Simulation summary

Formula & Method & W$_{sep}$ [J m⁻²] & Minimum distance across the interface d$_{min}$ [Å] & Interface dipole potential [eV] \\
\hline
P63/mmc Sc2O2S(0001) on C2/c Y2SiO5(10-1) & r2SCAN+rVV10 & 1.24 & 1.89 & -0.00459 \\